First-principles data

1. bare Cu(111) versus amorphous SiO2 with 4.1 OH per nm², initial uptake of (cyclopentadienyl)tris(dimethylamido)hafnium after the inhibitor pyridine (100 Pa; a full layer wherever it stays), precursor at 10 Pa: transition-state theory on r²SCAN+rVV10 (no better than guessing on published processes) (remark: this method missed its lab check on sticking probabilities; first steps on ideal surfaces, not a film's selectivity; one patch of a glass that a learned potential made; the slab has a lower form; this approach missed its lab check on selectivity; uptake on Cu(111) is rough) decadic logarithm of the uptake rate ratio r(Cu(111))/r(SiO2) at 150 °C -29.9, decadic logarithm of the uptake rate ratio r(Cu(111))/r(SiO2) at 250 °C -25.4, decadic logarithm of the uptake rate ratio r(Cu(111))/r(SiO2) at 350 °C -0.8